Calculated properties

At the DFT (LDA) level, TaSbO in P21/c shows a density of states within about 0.4 eV of the Fermi energy of 0.482 states/eV per atom.

According to DFT-r2SCAN, Ge3Si6C in Cm has a lattice parameter a of 12.47 Å, a b of 3.757 Å, a c-axis lattice parameter of 9.221 Å, a ρ_calc of 3.520 g/cm³, an average nearest-neighbor distance of 2.219 Å and a conventional-cell β of 119.5 degrees.

According to DFT-PBEsol, SnSr3Se4 in Cmmm has a calculated smallest direct gap of 1.785 eV.

At the DFT (LDA) level, Zn4Au2Rh in I4/mmm shows a calculated energy band gap of 0.00 eV.